Computed values

Crystal  Symmetry  Functional  Result
Cs3BAs2  C2/c  r2SCAN+rVV10  rms displacement at 298 K (As, a) 0.155 Å; rms displacement at 298 K (As, b) 0.188 Å; rms displacement at 298 K (As, c) 0.152 Å
Zr3Pd4Bi2Sb2  I-42m  r2SCAN  rms displacement at 298 K (Sb, c) 0.072 Å; rms displacement at 298 K (Sb, perpendicular to c) 0.084 Å